aluminum replacing hafnium paired with a vacancy of oxygen at the 180-degree domain wall on (100) in polar orthorhombic (Pca21) HfO2 (tetragonal order retained and polar layers in registry across the DW, defect charge +1, sites (0, 0, 0) and (0.25, -0.25, 0.25) of the nonpolar reference cell, O site coordination 3, 1 pair/51 Å² of DW, DW propagation by intra-tetrahedral O displacement) was studied in r2SCAN on r2SCAN+rVV10 geometries (remark: not checked against measurements; the wall slides freely from some places; the fixed cell favours places midway through a step; depends on the cell's width; a well on the path isn't counted; uncorrected for its images' field, which can attract the wall), where its overall activation energy for the domain wall to cross the defect, easier direction equals 0.539 eV and its overall activation energy for the domain wall to cross the defect, harder direction equals 1.211 eV.

Within HSE06, an O-site vacancy (V_O) in α-quartz O2Si [#154] (total spin moment of 0 μB in the 0 charge state and 1 μB in the -1 charge state) (remark: the same atoms are lower as another defect; from an extrapolated curve; such barriers missed their lab check, and real ones can be far lower) is found to have a classical electron capture barrier at charge 0 from the configuration coordinate diagram of 0.45 eV and a Marcus electron-capture barrier, q = 0 of 0.44 eV.

Within optB88-vdW//rev-vdW-DF2, the elementary step H2O* + F* → HF* + OH* on Cu(111) (remark: not checked against measurements) is found to have a reaction energy for separately adsorbed reactants and products of 0.27 eV.

La on Sc's site in ScAl7N8 [Cm] (an ordered alloy) was studied in r2SCAN, where its r_min(La–N), charge state q = +1 equals 2.23 Å and its displacement of La from the lattice site in charge state +1 equals 0.19 Å.

Within RPBE//rev-vdW-DF2, the decomposition Al(CH3)Br2* → Al(CH3)Br* + Br* over Al-terminated γ-TiAl(110) (remark: this method puts whole depositions too far uphill) is found to have a reaction energy for separately adsorbed reactants and products of 0.05 eV.

Within r2SCAN+rVV10, single Sb adatom on freestanding single-layer h-BN with an N-centred tetravacancy (central N and its three neighbours removed) (remark: this method missed its lab check; the top is a crossing of two electronic states) is found to have a saddle-point energy for permeation relative to the free atom of -6.80 eV, a relative energy of the pass-through transition state (zero: Sb atom in its bulk) of -4.01 eV and an energy difference between the penetration transition state and an adatom on the pristine sheet, positive if the transition state is higher of -6.64 eV.

Within r2SCAN+rVV10, Pt_4 on Ru(0001)-(2×2)-O (0.25 ML, hcp sites) (energetically preferred flat adsorption geometry) (remark: the slab's magnetism may be an artefact) is found to have a minimum intra-cluster Pt-Pt bond length of 2.57 Å, a closest contact with a surface Ru atom of 2.49 Å, a sum of the Bader charges of the cluster atoms of -0.75 e, a cluster net spin magnetic moment from Hirshfeld analysis of 0.0 Bohr magnetons and a binding energy of the cluster to the surface, relative to the free cluster in the same frozen geometry (positive if bound) of 12.93 eV.

Within rev-vdW-DF2//r2SCAN+rVV10, bis(1-dimethylamino-2-methyl-2-propoxo)tin adsorbed on hydroxylated α-Al2O3(0001), with 15.3 bridging OH per nm² (molecular adsorbate, areal density 0.73 nm⁻²) (remark: not checked against measurements; partly dissociated, with a bond stretched by over 18%) is found to have an adsorption energy, negative when adsorption is favourable of -1.29 eV.